tetragonal La2Ni4GaSi3 (lanthanum nickel gallium silicide) [P-4m2, No. 115] / r²SCAN / density 6.76 g/cm3 / decomposition energy ΔE_d (compound minus competing phases) 14 meV atom⁻¹ / cohesive energy (E_coh) 5.06 eV atom⁻¹ / DOS(E_F) 0.68 per eV per atom